Simulation summary

Y₂PtAl intermetallic (space group P4/mmm, No. 123), (110) facet, 12.5 Å film by SG4 -> electron work function 3.49 eV
cerium cobalt antimonide CeCoSb₂ (space group P4/nmm, No. 129), (101) facet, 7.8 Å film by PBEsol -> electron work function 4.26 eV